DFT results

According to r2SCAN+rVV10, TiI4 precursor or reactant on a fluorinated monoclinic HfO2(-111) surface with 18.3 fluorine atoms per nm² (coverage 0.76 per nm², intact) (remark: the surface is metastable, as it has a lower form; a bond of the surface opens) has a shortest I(adsorbate)-Hf(surface) bond length of 2.94 Å, a shortest Ti(adsorbate)-F(surface) bond length of 2.04 Å and a maximum change in I–Ti bond length upon adsorption of 0.283 Å.